formula & symmetry & system & theory & lowest zone-center optical phonon frequency (negative if imaginary) [1/cm] \\
\hline
Cu$_{5}$AuSn$_{2}$ & Amm2, orthorhombic & - & PET-OMAD-S (machine-learned potential) & 61.19 \\
NaBiF2Br2 & #99 & under biaxial strain of +1% in the (001) plane & PBE & -51.18 \\
L12 Fe$_{3}$Ga & - & -2.4% uniaxial strain along [001], other dimensions held & PET-OMat-S (machine-learned potential) & 187.6 \\
hexagonal diamond Si & P63/mmc & - & LDA & 92.20 \\